Computed values

HSE gives a nearest-neighbor Vac_{Zn}–Ga_{Zn} pair in IGZO (P2/m, #10) (Ga and Zn ordered in rows, charge 0, spin 1/2, about Cs symmetry, nucleus: Ga with 5 O at 1.86 to 2.15 Å, 4.47 Å from the atom with the most spin, mean of 2 alike) (remark: this charge is never the stable one; the isotropic part lacks core polarization) a ⁶⁹Ga A-tensor eigenvalue of least magnitude of -5.96 MHz, a ⁶⁹Ga principal hyperfine coupling constant (second largest in magnitude) of -7.11 MHz and a ⁶⁹Ga principal hyperfine coupling constant (largest in magnitude) of -7.30 MHz.